## Rh5Te8 (space group P-3m1)
r2SCAN+rVV10 results
enthalpy of formation: -0.43 eV/atom